First-principles data

DD-r²SCAN run on diamond cubic Si [Fd-3m], C on Si's site next to interstitial N, net spin 0 μB at charge +1 and 1 μB at charge 0 (remark: the carrier changes its orbital on the way; such barriers missed their lab check, and real ones can be far lower) finished: Marcus activation energy for hole capture by the defect in charge state 0 = 0.03 eV
LAK on r²SCAN geometries run on amorphous Ga2O3, O atom (bonded to 3 Ga; 3.69 Å from the defect) at interstitial H (charge +1; as a hydroxyl; nearest metals Ga at 2.3 Å, Ga at 2.4 Å, Ga at 2.4 Å, Ga at 2.5 Å and Ga at 2.9 Å) (remark: such values missed their lab check; a learned potential made the glass) finished: C_Q(¹⁷O) = 5.30 MHz